YCuOS in P2₁ | r2SCAN+SOC | magnitude of the valence-band spin splitting 0.00 meV | linear-in-k valence-band spin-splitting parameter 0.08 eV Å | spin splitting of the conduction band 0.00 meV
Ag₂MnTi₂S₆ in P3̄1m | r2SCAN meta-GGA | bulk/shear modulus ratio 3.39 | vl 4.41 km/s | transverse elastic wave velocity vt 2.03 km/s | mean acoustic wave velocity 2.29 km/s | characteristic Debye temperature Θ 254 K | minimum phonon thermal conductivity 0.66 W/mK
Sn₄SiAs₆ in Cc | r2SCAN+rVV10 | mean atomic volume 26.4 Å^3/atom
BiSc₆S₄ in Cmcm | r2SCAN meta-GGA (remark: metallic, and in good metals electrons carry most of the heat) | bulk/shear modulus ratio 2.11 | vl 5.65 km/s | transverse elastic wave velocity vt 3.05 km/s | mean acoustic wave velocity 3.40 km/s | characteristic Debye temperature Θ 375 K | minimum phonon thermal conductivity 0.90 W/mK
C₁₀H₁₀Cd₂N₄O₁₀ in P2₁/c | r2SCAN+rVV10 | elastic shear modulus 12.8 GPa | E-modulus 33.6 GPa | Poisson's ratio 0.32 | theoretical density 2.70 g/cm3 | bulk modulus (K) 25.4 GPa | A^U 2.2
tantalite-(Mn) (MnTa₂O₆) | r2SCAN+U | average electron effective mass 3.10 m₀
CaTiF₆ in C2/m | r2SCAN meta-GGA | minimum Ti–F interatomic distance 1.87 Å | minimum Ca–F interatomic distance 2.25 Å
PtPuBr₆ in C2/m | HSE06 hybrid DFT | computed smallest direct gap 1.18 eV